Calculated properties

Formula	Space group	Case	Theory	Surface energy of the lowest termination of (111) [J/m²]	Work function of the lowest termination of (111) [eV]
rock-salt YS	Fm-3m	face: (1 1 1)	r2SCAN+rVV10	1.18	5.16